crystal, system, functional, remark, "mean ICOHP per F–Si bond, added F with 1 Si neighbours [eV]", "ICOBI bond index of the F–Si bonds, averaged over added F with Si coordination number 1"
"α-cristobalite SiO2(101) featuring 4.9 non-geminal silanols per nm², after F-for-OH exchange of 1.2 per nm²", 1.63 nm^2 surface supercell, r2SCAN+rVV10, from a provisional projection, -9.05, 0.67
"Si0.5Ge0.5(100)-(2×1), with one Cl on each dimer atom, after replacing 3.3 Cl per nm² by F", 1.23 nm^2 surface supercell, r2SCAN+rVV10, from a provisional projection; one random arrangement of the alloy, -8.32, 0.69
"initially bare CoSi2(111), ending in a Si-Co-Si trilayer, after adsorbing 8.2 F per nm²", 1.10 nm^2 surface supercell, r2SCAN+rVV10, from a provisional projection, -8.18, 0.65
"Si(100)-(2×1), with one OH and one H on each dimer, and every OH on the same side of the row, after replacing 0.8 OH per nm² by F", 1.18 nm² cell, r2SCAN+rVV10, from a provisional projection, -7.86, 0.64
"4H-SiC(0001), with one H on each top Si atom, after replacing 1.0 H per nm² by F", 0.98 nm² cell, r2SCAN+rVV10, from a provisional projection; on the hexagonally stacked one of this polytype's two terraces, -8.64, 0.65
"β-Si3N4(0001) with 6.0 F and 6.0 NH per nm², after replacing 1.3 N per nm² by 3 F each", 1.50 nm² cell, r2SCAN+rVV10, "a rebuilt layer, which a real surface needn't reach; from a provisional projection", -8.89, 0.66